Simulation summary

Compound  Symmetry  System  Method  Remark  Result
AlHf3CN  P-3m1  Si atom occupying a C lattice site, site fraction 1/8  hybrid DFT (HSE06)  doubtful: it includes the strain energy of another functional's geometry  substitution energy 3.79 eV
Sn3HfS4Se4  Cm  2D form, layer number N = 1  r2SCAN+D3(BJ)  -  EA 5.77 eV
NiO2 (nickel oxide)  P63mc  2D form, number of layers: 4  r2SCAN+D3(BJ)  doubtful: two programs disagree under rVV10  orientationally averaged effective hole mass (harmonic average) 2.824 m_e
Ni2GaP (nickel gallium phosphide)  -  slab cut parallel to the (010) plane, thickness t ≈ 8 Å (ordered-cell indices), As substitution at the outermost P sites  DFT (LDA)  -  workfunction 4.81 eV
Mg2NiSi (magnesium nickel silicide)  P63/mmc  (11-20)-oriented surface, 6.1 Å thin film  DFT (LDA)  -  workfunction 4.06 eV
AgRhF5 (silver rhodium fluoride)  C2/c  neutral F vacancy (site 1 of 3), simulation box of 28 atoms  optPBE-vdW  -  N(E) within ~0.4 eV of E_F 0.643 states/eV per atom; spin polarization around the Fermi energy -45.89 %; net spin magnetic moment per cell 4.992 μB; maximum local spin moment 0.843 μB
Ca9Te2SeC9  P-62m  -  rSCAN  -  V/N 20.0 A^3/atom
CsCoC4O4  I-4  Cl substituting for O, 1 in 16  DFT (r2SCAN)  -  net spin magnetic moment per cell 1 μB; maximum local spin moment 0.394 μB